Simulation summary

In(C₂H₄NO₂)(H₂O)₄²⁺ (aq), octahedral, singlet, ligand bound by 1 amine N and 1 carboxyl O; ligand, in any protonation state: glycinate
functional: ωB97M-V/SMD//B3LYP-D4 with no outer waters
highest occupied molecular orbital (HOMO) energy: -10.420 eV
lowest unoccupied MO energy (orbital may be spatially diffuse): -0.039 eV
Gibbs energy of solvation in a continuum solvent: -1083.1 kJ/mol
total dipole moment (COM origin): 22.48 D

[MoO₂(HPO₄)(OH)(H₂O)₂]⁻ in aqueous solution, distorted octahedral, singlet, ligand bound by 1 phosphoryl O, protonated at phosphoryl O; ligand, in any protonation state: phosphate
functional: ωB97M-V/SMD//B3LYP-D4 with no outer waters
highest occupied molecular orbital (HOMO) energy: -10.163 eV
lowest unoccupied MO energy (orbital may be spatially diffuse): 0.170 eV
Gibbs energy of solvation in a continuum solvent: -308.9 kJ/mol
total dipole moment (COM origin): 7.53 D

aqueous [Fe(NO3)2(H2O)4]⁺, octahedral, sextet, ligand bound by 2 O; ligand, in any protonation state: nitrate
functional: ωB97M-V/SMD//B3LYP-D4 with no outer waters
highest occupied molecular orbital (HOMO) energy: -11.056 eV
lowest unoccupied MO energy (orbital may be spatially diffuse): -2.339 eV
Gibbs energy of solvation in a continuum solvent: -457.0 kJ/mol
total dipole moment (COM origin): 21.57 D

aqueous [Ni(HS)(H₂O)₅]⁺ ion, octahedral, triplet; ligand, in any protonation state: sulfide
functional: ωB97M-V/SMD//B3LYP-D4 with no outer waters
highest occupied molecular orbital (HOMO) energy: -8.363 eV
lowest unoccupied MO energy (orbital may be spatially diffuse): 0.453 eV
Gibbs energy of solvation in a continuum solvent: -332.2 kJ/mol
total dipole moment (COM origin): 7.98 D

Cr(C₂H₄NO₂)(H₂O)₄²⁺ (aq), octahedral, quartet, ligand bound by 1 amine N and 1 carboxyl O; ligand, in any protonation state: glycinate
functional: ωB97M-V/SMD//B3LYP-D4 with no outer waters
highest occupied molecular orbital (HOMO) energy: -10.631 eV
lowest unoccupied MO energy (orbital may be spatially diffuse): -0.029 eV
Gibbs energy of solvation in a continuum solvent: -1045.4 kJ/mol
total dipole moment (COM origin): 21.55 D

aqueous [CeO(H2O)6]²⁺, pentagonal bipyramidal, singlet
functional: ωB97M-V/SMD//B3LYP-D4 with no outer waters
highest occupied molecular orbital (HOMO) energy: -11.050 eV
lowest unoccupied MO energy (orbital may be spatially diffuse): -0.333 eV
Gibbs energy of solvation in a continuum solvent: -1016.9 kJ/mol
total dipole moment (COM origin): 16.04 D

[HfCl₃(OH)₂(H₂O)]⁻ in aqueous solution, octahedral, spin multiplicity 1
functional: ωB97M-V/SMD//B3LYP-D4 with no outer waters
highest occupied molecular orbital (HOMO) energy: -9.660 eV
lowest unoccupied MO energy (orbital may be spatially diffuse): 0.606 eV
Gibbs energy of solvation in a continuum solvent: -265.1 kJ/mol
total dipole moment (COM origin): 6.42 D

aqueous [Ce(HPO₄)(H₂O)₈]⁺ ion, tricapped trigonal prismatic, doublet, ligand bound by 1 phosphoryl O, protonated at phosphoryl O; ligand, in any protonation state: phosphate
functional: ωB97M-V/SMD//B3LYP-D4 with no outer waters
highest occupied molecular orbital (HOMO) energy: -8.928 eV
lowest unoccupied MO energy (orbital may be spatially diffuse): 0.302 eV
Gibbs energy of solvation in a continuum solvent: -563.8 kJ/mol
total dipole moment (COM origin): 28.54 D